Simulation summary

Compound  Space group  System  Functional  Theoretical band gap [eV]
N$_{3}$Cl (chlorine azide)  Cmc2$_{1}$  -  HSE06+D3(BJ)  3.84
Na3Ba2CaP2Bi  Amm2  -  AM05  0.72
ordered Mg$_{0.75}$Hg$_{0.25}$S  P$\bar{4}$3m  -  DD-RSH-CAM  3.57
MgMoN$_{2}$  P6$_{3}$/mmc  -  HSEsol  1.24
LiZn$_{2}$ScO$_{4}$  I$\bar{4}$2m  -  DD-RSH-CAM  6.07
ZrPdNiSn  F$\bar{4}$3m  -  r²SCAN  0.00
ordered CdS$_{0.75}$Se$_{0.25}$  I4/mmm  -  HSE  0.84
LaAuSn  P6$_{3}$mc  biaxial ε$_{∥}$ = -1%, (0001) plane  HSE  0.00
KHO  Cmc21  -  HSE  5.60
Ca4AuZn  P4/mmm  -  MS2  0.00
Sn$_{6}$SiC  P3m1  biaxial ε$_{∥}$ = -0.75%, (0001) plane  HSE  0.00
trigonal BiZrLaO₆  No. 149  on the lattice of LaZrSbO6  HSE  3.71
BaNbSbO$_{6}$  Cm  -  r2SCAN+D3(BJ)  3.52
Sn$_{3}$Te$_{4}$  R$\bar{3}$m  -  HSE03  0.00
Cu$_{2}$InGaS$_{4}$  I$\bar{4}$  [110] axis strained uniaxially by -0.75%  GGA-PBEsol  0.41
ZnNiSb$_{2}$  P$\bar{3}$m1  using the AuNiSb$_{2}$ cell parameters  HSE  0.00